First-principles data

r2SCAN+U predicts that RbU(SO4)2 (space group P63/mmc) has an E_CBM(opposite spin) − E_CBM of 0.73 eV.